rhombohedral CdAlBiTe (R3m, rhombohedral) / mBEEF / calculated minimum direct band gap: 0.375 eV
trigonal NaIrTe$_2$ (P$\bar{3}$m1, trigonal) / PBEsol / C$_{13}$: 31.96 GPa / C$_{33}$: 47.50 GPa / C$_{44}$: 21.49 GPa / polycrystalline Poisson's ratio ν (Hill average): 0.268 / longitudinal acoustic velocity (polycrystalline average): 3.325 km s⁻¹ / polycrystalline transverse sound velocity: 1.871 km s⁻¹
LaAgAuSi2 (F222) / PBEsol / density of states within about 0.4 eV of the Fermi energy: 0.256 states/eV per atom / max. Γ phonon freq. (computed cell): 424.5 cm⁻¹ / formation energy referenced to the I4/mmm phases of LaAg$_2$Si$_2$ and LaAu$_2$Si$_2$: -12.88 meV per atom
monoclinic Al$_3$GaN$_2$AsP (Cm, monoclinic) / r²SCAN / cell volume per atom: 15 Å3/atom